Simulation summary

Task: estimate the r2SCAN+D3(BJ)-ATM result for a Rh substitutional on Si in ZnSiO₃ ilmenite (1 in 8).
Answer: substitution energy E_sub 6.99 eV

Q: What does DFT (r2SCAN) give for As substituting for Sb in Ni2SnSb (Pmmn) (1 in 8)?
A: The substitution energy E_sub is 0.05 eV.

Task: estimate the DFT (r2SCAN) result for a Ga substitutional on Zn (site 1 of 2) in CdZn₄O₅ (I4̄m2) (1 in 20).
Answer: substitution energy E_sub -0.80 eV

Q: What does hybrid DFT (HSE06) give for an Ag substitutional on Cu in Rh₄CuZnGa₂ (P4/mmm) (1 in 4)?
A: The substitution energy E_sub is 1.07 eV.

Q: What does MACE-MPA-0 (machine-learned potential) give for Sc substituting for Zr in MgZr2 (C2/m) (1 in 24)?
A: The substitution energy E_sub is -0.16 eV.

Task: estimate the DFT-PBEsol result for a Cd substitutional on Au in Pd₂AuIn (P4/mmm) (1 in 8).
Answer: substitution energy E_sub -0.12 eV

Task: estimate the r2SCAN+SOC result for a Ge substitutional on Sb in Ti₄C₂SbP (P6̄m2) (1 in 4).
Answer: substitution energy E_sub -0.57 eV

Q: What does SCAN+rVV10 give for a C substitutional on N (next to 1 In, 2 Sc and 3 Y) in Y₃Sc₃In₂N₈ (P2/m) (1 in 16) (remark: doubtful: it includes the strain energy of another functional's geometry)?
A: The substitution energy E_sub is 4.14 eV.